Computed values

Within TASK on r2SCAN geometries, P63mc 4H-SiC with 2.78% Be occupancy of the C sublattice (1.3×10²¹ cm⁻³) (ordered neutral k-site dopants, 4 Si neighbors, undoped-host lattice (r2SCAN), site sym. 3m, w/o SOC) (remark: not checked against measurements; another form is close in energy, and other methods may prefer it; the valence band edge is ill-defined) is found to have a calculated average energy above E_V of the second-lowest majority-spin defect band in the gap of 0.63 eV, a calculated minimum energy of the second-lowest majority-spin defect band within the gap, measured from the valence-band edge of 0.36 eV, a calculated upper edge of the second-lowest majority-spin in-gap impurity band relative to the VBM of 0.91 eV, an occupancy of the second-lowest majority-spin band of impurity states in the forbidden gap of 100 %, a Be weight of the second-lowest majority-spin in-gap impurity band of 25 % and a percentage of the second-lowest-energy majority-spin dopant-induced gap band residing on atoms next to beryllium of 26 %.
W_Ge-doped rutile-type GeO2 (P42/mnm) at 6.25% Ge-site occupancy (2.2×10^21 cm^-3) (periodic array of neutral dopants, undoped r2SCAN lattice, site symmetry mmm, no SOC) was studied in LAK on r2SCAN geometries (remark: not checked against measurements; another form is close in energy, and other methods may prefer it), where its calculated average energy above E_V of the second-lowest majority-spin defect band in the gap equals 2.87 eV, its calculated minimum energy of the second-lowest majority-spin defect band within the gap, measured from the valence-band edge equals 2.77 eV, its calculated upper edge of the second-lowest majority-spin in-gap impurity band relative to the VBM equals 2.93 eV, its occupancy of the second-lowest majority-spin band of impurity states in the forbidden gap equals 100 %, its W weight of the second-lowest majority-spin in-gap impurity band equals 70 % and its percentage of the second-lowest-energy majority-spin dopant-induced gap band residing on atoms next to tungsten equals 19 %.
Within LAK on r2SCAN geometries, a 3C-SiC crystal (F-43m) with 1.5×10²¹ manganese atoms per cubic centimeter incorporated on 3.12% of its carbon sites (neutral-dopant supercell, cell held at the pristine r2SCAN lattice, mirror-only site symmetry, spin-orbit coupling omitted) (remark: not checked against measurements; another form is close in energy, and other methods may prefer it; the valence band edge is ill-defined) is found to have a calculated average energy above E_V of the second-lowest majority-spin defect band in the gap of 0.53 eV, a calculated minimum energy of the second-lowest majority-spin defect band within the gap, measured from the valence-band edge of 0.36 eV, a calculated upper edge of the second-lowest majority-spin in-gap impurity band relative to the VBM of 0.68 eV, an occupancy of the second-lowest majority-spin band of impurity states in the forbidden gap of 100 %, a Mn weight of the second-lowest majority-spin in-gap impurity band of 70 % and a percentage of the second-lowest-energy majority-spin dopant-induced gap band residing on atoms next to manganese of 5 %.